Formula & System & Functional & Remark & ΔE$_B$(Ta 4f7/2) relative to the substrate line [eV] \\
\hline
clean (100) facet of the cubic polymorph of TaN (distorted structure) & surface Ta atom (bonded to 5 N, and to Cl of the adsorbate; 0.6 Å below the adsorbate-free surface's top heavy atom; one of 2 alike) beside intact adsorbed SiH2Cl2, areal coverage of 0.65 per square nanometer & RPBE ΔSCF on r2SCAN+rVV10 geometries & its lab check passed, but had no case like this; the thin slab distorts; the surface is metastable, as it has a lower form; the slab is probably too thin, so it may be 0.4 eV off; at best metastable, as a reacted form is lower & -0.14 \\